{"formula": "orthorhombic GeRhTi", "sg": "Pnma", "xc": "DFT (r2SCAN)", "colour CIELAB (L*)": 79, "colour CIELAB (a*)": 1, "colour CIELAB (b*)": 2, "colour CIELAB (C*)": 2}
{"formula": "tetragonal Ca2Ge4NbPt3", "sg": "P-4m2", "xc": "DFT (r2SCAN)", "colour CIELAB (L*)": 79, "colour CIELAB (a*)": -3, "colour CIELAB (b*)": 5, "colour CIELAB (C*)": 6}
{"formula": "tetragonal Cu2HfIn2Ni2Zr", "sg": "P-4m2", "xc": "DFT (r2SCAN)", "colour CIELAB (L*)": 70, "colour CIELAB (a*)": 5, "colour CIELAB (b*)": -1, "colour CIELAB (C*)": 5}
{"formula": "Pt9AuSn2", "sg": "P4/mmm", "xc": "DFT (r2SCAN)", "colour CIELAB (L*)": 84, "colour CIELAB (a*)": 0.00, "colour CIELAB (b*)": 7, "colour CIELAB (C*)": 7}
{"formula": "tetragonal AuInMg5", "sg": "P4/mmm", "xc": "DFT (r2SCAN)", "colour CIELAB (L*)": 87, "colour CIELAB (a*)": 4, "colour CIELAB (b*)": -4, "colour CIELAB (C*)": 5}
{"formula": "orthorhombic CuHf2LaP4", "sg": "Cmcm", "xc": "DFT (r2SCAN)", "colour CIELAB (L*)": 75, "colour CIELAB (a*)": 0.00, "colour CIELAB (b*)": -1, "colour CIELAB (C*)": 1}
{"formula": "tetragonal TaV5W4", "sg": "P4/mmm", "xc": "DFT (r2SCAN)", "colour CIELAB (L*)": 79, "colour CIELAB (a*)": 0.00, "colour CIELAB (b*)": 0.00, "colour CIELAB (C*)": 0.00}
{"formula": "monoclinic Ba4I2SeTe", "sg": "P2/m", "xc": "r2SCAN+rVV10", "colour CIELAB (L*)": 22, "colour CIELAB (a*)": 4, "colour CIELAB (b*)": -17, "colour CIELAB (C*)": 18}
{"formula": "hexagonal Cu2In3La3", "sg": "P-62m", "xc": "DFT (r2SCAN)", "colour CIELAB (L*)": 80, "colour CIELAB (a*)": 0.00, "colour CIELAB (b*)": 6, "colour CIELAB (C*)": 6}
{"formula": "triclinic AgFS", "sg": "P-1", "xc": "DFT (r2SCAN)", "colour CIELAB (L*)": 70, "colour CIELAB (a*)": -5, "colour CIELAB (b*)": 14, "colour CIELAB (C*)": 15}
{"formula": "rhombohedral CaCu5In", "sg": "R-3m", "xc": "DFT (r2SCAN)", "colour CIELAB (L*)": 85, "colour CIELAB (a*)": 5, "colour CIELAB (b*)": 9, "colour CIELAB (C*)": 10}
{"formula": "orthorhombic IrNiVW", "sg": "Pmmm", "xc": "DFT (r2SCAN)", "colour CIELAB (L*)": 84, "colour CIELAB (a*)": -1, "colour CIELAB (b*)": 2, "colour CIELAB (C*)": 2}
{"formula": "ZrTi4N6", "sg": "Cmcm", "xc": "DFT (r2SCAN)", "colour CIELAB (L*)": 59, "colour CIELAB (a*)": -6, "colour CIELAB (b*)": -11, "colour CIELAB (C*)": 13}
{"formula": "rhombohedral BHf2Te", "sg": "R-3m", "xc": "DFT (r2SCAN)", "colour CIELAB (L*)": 67, "colour CIELAB (a*)": 5, "colour CIELAB (b*)": -3, "colour CIELAB (C*)": 6}
{"formula": "orthorhombic AlAuY2", "sg": "Amm2", "xc": "DFT (r2SCAN)", "colour CIELAB (L*)": 79, "colour CIELAB (a*)": -5, "colour CIELAB (b*)": 15, "colour CIELAB (C*)": 16}
{"formula": "hexagonal TiV2", "sg": "P63/mmc", "xc": "DFT (r2SCAN)", "colour CIELAB (L*)": 83, "colour CIELAB (a*)": -1, "colour CIELAB (b*)": 4, "colour CIELAB (C*)": 4}
{"formula": "hexagonal Ge2Mg3PtY3", "sg": "P-62m", "xc": "DFT (r2SCAN)", "colour CIELAB (L*)": 73, "colour CIELAB (a*)": 8, "colour CIELAB (b*)": -5, "colour CIELAB (C*)": 10}
{"formula": "BaZnAs", "sg": "C2/m", "xc": "r2SCAN+rVV10", "colour CIELAB (L*)": 67, "colour CIELAB (a*)": -2, "colour CIELAB (b*)": -3, "colour CIELAB (C*)": 3}
{"formula": "tetragonal HfMn4Ta5", "sg": "P4/mmm", "xc": "DFT (r2SCAN)", "colour CIELAB (L*)": 80, "colour CIELAB (a*)": 0.00, "colour CIELAB (b*)": -1, "colour CIELAB (C*)": 1}
{"formula": "tetragonal Ga2Ir2Li2TiZn", "sg": "P-4m2", "xc": "DFT (r2SCAN)", "colour CIELAB (L*)": 77, "colour CIELAB (a*)": -4, "colour CIELAB (b*)": -1, "colour CIELAB (C*)": 5}
{"formula": "orthorhombic CoGa3", "sg": "Cmcm", "xc": "DFT (r2SCAN)", "colour CIELAB (L*)": 81, "colour CIELAB (a*)": 2, "colour CIELAB (b*)": -1, "colour CIELAB (C*)": 2}
{"formula": "tetragonal Al2CoCrIr2Zr2", "sg": "P-4m2", "xc": "DFT (r2SCAN)", "colour CIELAB (L*)": 73, "colour CIELAB (a*)": 1, "colour CIELAB (b*)": -2, "colour CIELAB (C*)": 2}
{"formula": "orthorhombic AlScSn", "sg": "Cmcm", "xc": "DFT (r2SCAN)", "colour CIELAB (L*)": 78, "colour CIELAB (a*)": 0.00, "colour CIELAB (b*)": -1, "colour CIELAB (C*)": 1}
{"formula": "orthorhombic Cu2Ni", "sg": "Pnma", "xc": "DFT (r2SCAN)", "colour CIELAB (L*)": 83, "colour CIELAB (a*)": 1, "colour CIELAB (b*)": 3, "colour CIELAB (C*)": 3}
{"formula": "monoclinic LaNiZn11", "sg": "C2/m", "xc": "DFT (r2SCAN)", "colour CIELAB (L*)": 85, "colour CIELAB (a*)": -1, "colour CIELAB (b*)": -1, "colour CIELAB (C*)": 1}
{"formula": "tetragonal LaRuSi3", "sg": "I4mm", "xc": "DFT (r2SCAN)", "colour CIELAB (L*)": 79, "colour CIELAB (a*)": 0.00, "colour CIELAB (b*)": 5, "colour CIELAB (C*)": 5}
{"formula": "monoclinic As2P3Sc6Te", "sg": "C2/m", "xc": "DFT (r2SCAN)", "colour CIELAB (L*)": 69, "colour CIELAB (a*)": 0.00, "colour CIELAB (b*)": 1, "colour CIELAB (C*)": 1}
{"formula": "tetragonal Li4Pd3", "sg": "I4/mmm", "xc": "DFT (r2SCAN)", "colour CIELAB (L*)": 79, "colour CIELAB (a*)": 1, "colour CIELAB (b*)": 2, "colour CIELAB (C*)": 3}
{"formula": "orthorhombic InSe2", "sg": "Cmcm", "xc": "DFT (r2SCAN)", "colour CIELAB (L*)": 63, "colour CIELAB (a*)": 2, "colour CIELAB (b*)": -5, "colour CIELAB (C*)": 6}
{"formula": "Ca2Pd4ZnGe3", "sg": "P-4m2", "xc": "DFT (r2SCAN)", "colour CIELAB (L*)": 84, "colour CIELAB (a*)": -2, "colour CIELAB (b*)": 8, "colour CIELAB (C*)": 8}
{"formula": "rhombohedral Al3Dy", "sg": "R-3m", "xc": "DFT (r2SCAN)", "colour CIELAB (L*)": 81, "colour CIELAB (a*)": 0.00, "colour CIELAB (b*)": -3, "colour CIELAB (C*)": 3}
{"formula": "hexagonal Mg15Zn", "sg": "P-6m2", "xc": "DFT (r2SCAN)", "colour CIELAB (L*)": 97, "colour CIELAB (a*)": 0.00, "colour CIELAB (b*)": 0.00, "colour CIELAB (C*)": 0.00}